Calculated properties

Sb substituting for Si at the TiN(001)/Si(001) interface, 1.35×10¹⁴ per cm² / HSE06 (remark: a nearly equal site gives another shift; a coarse k-mesh; a lone dopant may differ; an idealized interface; the same calculation in r2SCAN failed its lab check) / shift of the electron barrier (doped less clean) 0.22 eV
orthorhombic Si2N2O(110) on an InSe(0001) [P-6m2] substrate / r²SCAN+rVV10 with HSE06 band edges / valence offset (film less substrate) -0.85 eV / conduction offset (film less substrate) 4.69 eV
Zr(0001) bonded to BaF2(111) / r²SCAN+rVV10 (remark: this method failed a lab check: a work of adhesion's change between two substrates) / work of separation 0.81 J/m² / work of adhesion (at most twice the metal's surface energy) 0.81 J/m² / contact angle 126 degrees
I4/mmm Cs2HgO2(001) on P63/mmc MoTe2(0001) / r²SCAN+rVV10 / work of separation 0.25 J/m² / shortest distance across 3.99 Å / interface dipole -1.63 eV
Mo(110)/monolayer α-In2Se3 (tetrahedral In down) junction / r²SCAN+rVV10 (remark: the sheet didn't stay whole) / unrelaxed work of separation 5.141 J/m² / spacing 1.944 Å / work function of the contact 4.677 eV / change of vacuum level on adding the sheet 0.930 eV
Ag(001) on Zr-ended CaZrO3(010) (orthorhombic perovskite structure) / r²SCAN+rVV10 / spacing 2.21 Å
Ni(001) bonded to YAlO3(001) / r²SCAN+rVV10 (remark: this method failed a lab check: a work of adhesion's change between two substrates) / work of separation 1.77 J/m² / work of adhesion (at most twice the metal's surface energy) 1.77 J/m² / contact angle 113 degrees
F-43m BeTe(110) on I-42d ZnSnAs2(110), fit 4 / r²SCAN+rVV10 with HSE06 band edges (remark: this method missed its lab check) / valence offset (film less substrate) -0.59 eV / conduction offset (film less substrate) 1.15 eV
orthorhombic TaB(111) on hexagonal Zr(0001) / r²SCAN+rVV10 / work of separation 4.58 J/m² / shortest distance across 2.38 Å / contact potential 0.10 eV
Si substituting for Al, Ga or In at the In0.5Al0.5As/In0.5Ga0.5As(001) interface, 1.44×10¹⁴ per cm² / HSE06 / energy relative to the main interface site (in place of In, in the interior of In0.5Ga0.5As) -0.02 eV / energy relative to the main interface site (in place of In, in the fourth atomic layer of In0.5Ga0.5As) 0.00 eV / energy relative to the main interface site (in place of In, in the second atomic layer of In0.5Ga0.5As) 0.01 eV / energy relative to the main interface site (in place of In, in the interior of In0.5Al0.5As) 0.20 eV
Rh/InAlAs2(001) Schottky junction / r²SCAN / interface energy -0.39 J/m²
GaN/Al0.5Ga0.5N on Al0.25Ga0.75N(0001) / HSE06 + spin-orbit coupling / electron barrier from the first layer into the second 0.572 eV / theoretical first layer's gap 3.259 eV / theoretical second layer's gap 4.231 eV
La0.5Y0.5Al0.25Sc0.75O3–BiScO3 heterointerface (substrate: La0.5Y0.5Al0.25Sc0.75O3(001)) / a dielectric-dependent hybrid + spin-orbit coupling (remark: this method failed a lab check: barrier for electrons) / electron barrier from the first layer into the second -1.823 eV
a-Al2O3 with a largely disordered Sc3Tl overlayer, with 7 O/nm² at the interface / r²SCAN with HSE06 band edges (remark: a learned potential made the glass; doubtful) / hole barrier 5.313 eV
cubic TaIr3(100) on a cubic FeSi(100) substrate / r²SCAN+rVV10 with HSE06 band edges (remark: this method failed a lab check: a barrier's change between two metals on one substrate) / electron barrier 0.80 eV / hole barrier 0.66 eV
NiPb on amorphous HfSiO4 / r²SCAN (remark: a learned potential made the glass; this method failed a lab check: effective work function on HfO₂) / effective work function 4.312 eV
VNi2/6H-SiC(0001) Schottky junction / r²SCAN / interface energy 1.44 J/m²
Tl(0001) bonded to B-terminated Ta2B(001) / r²SCAN+rVV10 / work of separation 1.65 J/m² / work of adhesion (at most twice the metal's surface energy) 0.94 J/m² / contact angle 0 degrees / spacing 2.21 Å
a-Hf0.6Sc0.4O1.8 on 4H-SiC / r²SCAN with hybrid band edges (remark: a learned potential made the glass; this method failed a lab check: barrier for electrons) / electron barrier 0.652 eV
cubic PrMg(110) on hexagonal GaN(11-20) / r²SCAN+rVV10 / shortest distance across 2.23 Å / interface dipole -1.06 eV
amorphous Dy0.7Si0.3O1.65 on 4H-SiC / r²SCAN (remark: a learned potential made the glass) / insulator density 6.692 g/cm³ / insulator's optical permittivity 3.340
tetragonal CsAgO(110) on a cubic KH(110) substrate / r²SCAN+rVV10 with HSE06 band edges / valence offset (film less substrate) 0.30 eV / conduction offset (film less substrate) -1.47 eV
Al_Ge or Al_Si at the Si0.5Ge0.5/Si(110) interface, 1.19×10¹⁴ per cm² / r²SCAN (remark: the alloy is an ordered stand-in) / energy relative to the main interface site (in place of Si, in the interior of Si) 0.30 eV / energy relative to the main interface site (in place of Si, in the fifth atomic layer of Si) 0.30 eV / energy relative to the main interface site (in place of Si, in the third atomic layer of Si) 0.27 eV / energy relative to the main interface site (in place of Si, in the first atomic layer of Si) 0.13 eV / energy relative to the main interface site (in place of Si, in the first atomic layer of Si0.5Ge0.5) 0.10 eV / energy relative to the main interface site (in place of Ge, in the first atomic layer of Si0.5Ge0.5) 0.05 eV
cubic GaSb(100) on a tetragonal PdSe(001) substrate / r²SCAN+rVV10 with HSE06 band edges / valence offset (film less substrate) 0.65 eV / conduction offset (film less substrate) 0.35 eV